First-principles data

Ga2AgPdLa (I-4m2, #119); r²SCAN+SOC; E_f -0.63 eV per atom
stannite SnMnCu2Se4; DFT (LDA); magnetic moment per atom 0.61 Bohr magnetons per atom
InHfSc2C (P4/mmm, #123); DFT-PBEsol; mean density of states in a window of roughly ±0.2 eV centred on E_F 0.406 states/eV per atom; isotropic shear modulus μ (Hill approximation) 95.32 GPa; polycrystalline Young's modulus (Hill) 226.7 GPa; elastic constant C11 251.4 GPa; elastic constant C12 45.55 GPa; elastic constant C13 49.34 GPa
NbTi5CN5 (P3m1, #156); r²SCAN+D3(BJ)-ATM; volume 9.7 Å³ per atom